First-principles data

HISS run on interstitial H near the interface of amorphous HfO2 on amorphous In2O3, 4.9 Å into the amorphous In2O3 from interface 1, bonded to 1 O at charge +1, bonded to 1 In at charge -1 (remark: one site in one model; shallow levels aren't counted) finished: q for E_VBM ≤ EF ≤ E_CBM in a-In₂O₃ = 1 e